Computed values

* aqueous oxidation of the Si-Si bond of SiH-Si under the dimer of a nine-atom cage cut from Si(100) and capped with H (a cluster model of silicon) by H2O2, 3 extra explicit H2O, [etchant] = 1 M, multistep oxidation pathway: ωB97M-V/C-PCM//B3LYP-D4 (remark: this method missed its lab check) overall free-energy barrier ΔG‡ (25 °C, largest climb from the reactants or any earlier minimum) 138.2 kJ/mol, log10 of the Eyring rate constant per bond (s⁻¹) at 25 °C and 1 M etchant -11.4
* CH2NH2(ads) → CH2NH(ads) + H(ads) on Al-terminated Al3Ta(110): harmonic transition-state theory on r2SCAN+rVV10//rev-vdW-DF2 (remark: the same calculation in rev-vdW-DF2 missed its lab check on barriers) log10(k1/s⁻¹), forward step, T = 200 °C 2.0, log10(k1/s⁻¹), forward step, T = 300 °C 4.0, log10(k1/s⁻¹), forward step, T = 400 °C 5.3, log10 of the reverse rate constant in s⁻¹ at 300 °C, per site at unit coverages 8.8
* Si(110) with a full top-site H termination (one H per top Si atom) after adsorbing 1.6 HCl per nm², reaction HCl(g) → HCl(surface, split or whole), A = 1.25 nm² per surface cell: RPBE//r2SCAN+rVV10 (remark: r2SCAN+rVV10 missed its lab check on metals; a rebuilt layer, which a real surface needn't reach) average reaction energy from zero to this coverage -0.28 eV, mean reaction energy between 0.8 nm⁻² and this coverage -0.54 eV
* CH4 adsorbed on Mo(110) precovered with 7.1 CH3 per nm², 1.12 nm² cell: optB88-vdW//rev-vdW-DF2 (remark: the same calculation in rev-vdW-DF2 missed its lab check on clean surfaces) adsorption energy, with more negative values meaning stronger binding -0.08 eV, change in adsorbate binding energy from the clean surface (positive = weakened, negative = strengthened) 0.08 eV
* interstitial H in amorphous InGaZnO4, 168-atom sample no. 3: HISS + transition-state theory with r2SCAN prefactors (remark: a learned potential made the glass; the activation energy is too high, to judge by measurements; the highest saddle's energy is only estimated) log10 diffusion coefficient (cm²/s) of the defect with charge +1 at T = 100 °C -25.8, log10 diffusion coefficient (cm²/s) of the defect with charge +1 at T = 200 °C -20.6, log10 diffusion coefficient (cm²/s) of the defect with charge +1 at T = 300 °C -17.2, log10 diffusion coefficient (cm²/s) of the defect with charge +1 at T = 400 °C -14.9
* pristine monoclinic ZrO2(-111), Cl atom (bonded to 2 Zr of the surface) of reacted AlCl3 (split into AlCl2 (on O and Zr) and Cl (on Zr)), adsorbed at a surface density of 0.75 × 10¹⁴ per cm²: PBEsol ΔSCF on r2SCAN+rVV10 geometries (remark: its lab check passed, but had no case like this; other products may be lower) Cl 2p3/2 binding energy (referenced to the vacuum level of the adsorbate-free surface, calibrated to one measured line) 203.33 eV
* alpha-quartz silicon dioxide, interstitial nitrogen atom, spin-polarized, total moment 1 μB at charge state 0 and 0 μB at charge state -1: DD-r2SCAN (remark: such values missed their lab check) Eem^vert (e⁻ capture, initial q = 0) 1.75 eV, vertical absorption energy for exciting an electron from the defect at charge -1 to the conduction band 6.58 eV, vertical emission energy for radiative capture of a hole by the defect in charge state -1 4.00 eV, vertical excitation energy from the VBM to the defect level, initial charge state 0 8.83 eV
* W at the Σ7 (0001) twist grain boundary in hcp Ru, one Ru atom replaced by solute per 1.33 nm² of GB, 1.1 Å from the boundary plane: r²SCAN (remark: this method missed its lab check) solute segregation energy, referenced to a substitutional site in bulk Ru (negative values favour segregation) -0.16 eV
* gaseous Zr2(thd)2(OiPr)6 in the saturated vapor over solid Zr2(thd)2(OiPr)6, molecular crystal, space group P-1, 1 formula unit per primitive cell, an ordered model of a disordered crystal: r2SCAN+rVV10//rev-vdW-DF2 (remark: the same calculation in rev-vdW-DF2 missed its lab check on differences between like compounds; melting and decomposition are ignored; a very soft mode may overstate the entropy and pressure) mole fraction x at the 1 Torr vapor-pressure temperature 0.24
* amorphous Si3N4 with 4.3 NH2 and 4.3 NH per nm², reaction CH3O3S* + H2O → MeSO3H + OH* at a full inhibitor layer of methanesulfonic acid (bound by MeSO3H + NH2* → CH3SO3* + NH3; 3.4 per nm²), 1.16 nm² cell: rev-vdW-DF2//r2SCAN+rVV10 (remark: r2SCAN+rVV10 missed its lab check on layers' densities and losses; its edge-sharing tetrahedra may be unusually reactive; one patch of a glass that a learned potential made; the slab has a lower form) barrier height measured from the adsorbed state 1.65 eV, saddle-point energy relative to the isolated reactants 1.10 eV, adsorbed-product state energy with respect to the isolated reactants -0.47 eV, reaction energy from the separated reactants to the separated products 0.66 eV, ΔE_rxn (separated reactants → separated products, surface annealed) 0.50 eV, desorption energy E_des of the gas-phase product 1.13 eV
* NiSi(111) slab with one Ag atom substituted at the Ni site 4.0 Å below its Ni/Si-terminated surface, lattice parameters b < a < c: r2SCAN+rVV10 on rescaled rev-vdW-DF2 geometries (remark: the same calculation in rev-vdW-DF2 missed its lab check on pure metals) Ag-on-Ni substitutional formation energy E_form with chemical potentials from the elemental solids (Ni ferromagnetic) 2.52 eV
* tantalum metal (Im-3m), vacancy-mediated migration of nickel, substitutional on the Ta site, paired with V_Ta: RPBE on r2SCAN geometries (remark: the same calculation in r2SCAN missed its lab check on differences between solutes) diffusion activation energy at the equilibrium vacancy concentration 3.85 eV, Q at fixed vacancy concentration 0.90 eV